DFT results

* HfTaSi (space group P-62m), on the lattice of HfMoSi: r²SCAN D(E) averaged from about 0.2 eV below to about 0.2 eV above EF 0.844 states/eV per atom